Simulation summary

DFT (PBEsol) gives InAlAs2 (P3m1) (on the lattice of InAlP2) a minimum optical phonon frequency ω_min at the Γ point (imaginary modes negative) of 17.27 cm⁻¹.
rVV10 predicts that Al3N2As (R32, rhombohedral) has a minimum optical phonon frequency ω_min at the Γ point (imaginary modes negative) of 16.12 cm⁻¹.
DFT (PBEsol) predicts that ReNiSn (F-43m) has a minimum optical phonon frequency ω_min at the Γ point (imaginary modes negative) of 149.3 cm⁻¹.
SOGGA predicts that Cu2AuAl (P4/mmm) has a minimum optical phonon frequency ω_min at the Γ point (imaginary modes negative) of 138.6 cm⁻¹.